{"formula": "isolated AlN(0001) slab of 6 cation planes built from the P6_3mc wurtzite phase", "case": "2×2 cell, with 1 × (Cl⁻ added on the positive face and H⁺ added on the negative face) per 33 Å² cell, faces named by its polarization as cut", "xc": "one-shot HSE06 on r2SCAN+rVV10 orbitals and geometries", "remark": "not checked against measurements; the film left that phase as it relaxed, and what it became depends on the search", "surface excess energy per unit area relative to the parent crystal and gaseous HCl at 0 K, averaged over both sides [J/m²]": 1.531, "total energy referenced to the bulk P63mc wurtzite crystal and isolated HCl molecules (T = 0 K) [meV per cation]": 265.3}
{"formula": "8-cation-layer free-standing (100) slab of NaCl-type GaN (Fm-3m)", "case": "double-sided adsorption, 2 HF per side per (2×2) cell of 36 Å²", "xc": "r2SCAN on r2SCAN+rVV10 geometries", "remark": "not checked against measurements; the film left that phase as it relaxed, and what it became depends on the search", "surface excess energy per unit area relative to the parent crystal and gaseous HF at 0 K, averaged over both sides [J/m²]": -5.418, "total energy referenced to the bulk P63mc wurtzite crystal and isolated HF molecules (T = 0 K) [meV per cation]": 177.5, "E_ads per HF on the clean slab (negative if exothermic) [eV]": -7.229}
{"formula": "slab model of the orthorhombic Pca21 HfO2 (101) surface (free-standing, 8 cation layers)", "case": "unpassivated film, in-plane lattice biaxially strained by -1.5%, c is the polar axis", "xc": "r2SCAN on r2SCAN+rVV10 geometries", "remark": "not checked against measurements; includes the effect of the field from its faces' net charge; it may have no barrier to the lower form; only metastable", "surface excess energy per unit area, averaged over both sides and referenced to the equally strained crystal [J/m²]": 2.138, "energy above the unstrained bulk P21/c phase [meV per cation]": 677.1}
{"formula": "isolated ZnO(0001) slab of 6 cation planes built from the P6_3mc wurtzite phase", "case": "2×2 slab model with a 36 Å² cross section, F⁻/H⁺ added to the positive/negative side, 4 per side", "xc": "r2SCAN on r2SCAN+rVV10 geometries", "remark": "not checked against measurements; the relaxation didn't fully converge; unsure, as the film's gap is nearly or fully closed in r2SCAN+rVV10; without spin, though a triplet is lower in r2SCAN+rVV10; includes the effect of the field from its faces' net charge", "surface excess energy per unit area relative to the parent crystal and gaseous HF at 0 K, averaged over both sides [J/m²]": 0.919, "total energy referenced to the bulk P63mc wurtzite crystal and isolated HF molecules (T = 0 K) [meV per cation]": 172.8}
{"formula": "slab model of the orthorhombic Pca21 ZrO2 (001) surface (free-standing, 2 cation layers)", "case": "polar axis: c, supercell: 1x2, area: 53 Å², O²⁻ moved from − face to + face: 1 per supercell, face signs: as-cut polarization", "xc": "r2SCAN+rVV10", "remark": "not checked against measurements; the film left that phase as it relaxed, and what it became depends on the search", "slab energy in excess of the bulk crystal divided by the total area of both surfaces [J/m²]": 1.391, "energy with respect to the bulk monoclinic (P21/c) phase [meV per cation]": 1193.6, "vacuum level on the side the polarization points toward minus that on the opposite side [eV]": 0.00}